Task: estimate the GGA-PBEsol result for S replacing Se in Mn1 Se4 Y2 (I41/amd, #141) (1 of 16 replaced).
Answer: net spin moment of the cell 20 μB and largest spin moment on one atom 4.256 μB

Task: estimate the r²SCAN result for Co4 Cr1 Rh4 (Cm, #8) (remark: doubtful: the cells may be in different spin or electronic states, so their differences needn't come from the stated change).
Answer: spin polarisation near the Fermi level -15.90 %, largest spin moment on one atom 2.211 μB and energy of mixing from CrRh8 and CrCo8 in the I4/mmm structure 36.12 meV/atom